Compound & Symmetry & System & Functional & Result & expt. \\
\hline
ordered W0.5Mo0.5Cl3 & C2/c, no. 15 & - & r²SCAN+rVV10 & net magnetic moment μ 0.0 μB per atom & - \\
Ba7Hf2O11 & I4/mmm, no. 139 & - & r2SCAN meta-GGA & E_form -3.2 eV atom⁻¹ & - \\
ordered AuI0.5Br0.5 & Cmme, no. 67 & - & DD-r²SCANH with spin-orbit coupling & Eg^dir − Eg (DD-r2SCANH) 0.08 eV & - \\
Cs5AuSn4 & I-4, no. 82 & no spin & r2SCAN meta-GGA & volumetric mass density 4.49 g/cc; cohesive energy 2.36 eV atom⁻¹ & - \\
Li6MoAs3 & C2/m, no. 12 & - & r2SCAN meta-GGA & max. atomic moment 0.85 μB; saturation magnetisation μ_0M_s 0.00 T; magnitude of the spin polarization at the Fermi level 0.0 % & - \\
Fe3O4 & Imma, no. 74 & transition: Curie & PBE+U linear response, Monte Carlo & TC from linear-response Jij 640 K & Fe3O4 (inverse spinel): Curie temperature = 585 °C (bulk) \\
LuZr2Co & Cmcm & - & DFT (PBEsol) & atomic volume 20 A^3/atom & - \\
Cu3Cl4 & P21/c, no. 14 & - & r2SCAN meta-GGA & volumetric mass density 3.80 g/cc; cohesive energy 3.06 eV atom⁻¹; total DOS at the Fermi energy 0.322 per eV per atom & - \\